Calculated properties

monoclinic Cd6SeS3Te2 (C2), +2.4% shear deformation between [100] and [010] by DFT (PBEsol) → strain energy per atom 1.068 meV atom⁻¹, σ_shear 0.506 GPa
rhombohedral RbCrS2 (R3m), (10-10) plane strained biaxially by +2%, remaining dimensions unchanged by SevenNet-l3i5 (machine-learned potential) → strain energy per atom 6.644 meV atom⁻¹, average of the two in-plane principal stresses (tension taken as positive) 2.336 GPa
orthorhombic CsHO (Cmc21), +1.5% (001) biaxial strain by r2SCAN+D3(BJ) → strain energy per atom 0.856 meV atom⁻¹, average of the two in-plane principal stresses (tension taken as positive) 0.487 GPa
trigonal Ga2AlP3 (P3m1), (0001) plane strained biaxially by +2%, remaining dimensions unchanged by r2SCAN meta-GGA → strain energy per atom 10.57 meV atom⁻¹, average of the two in-plane principal stresses (tension taken as positive) 4.114 GPa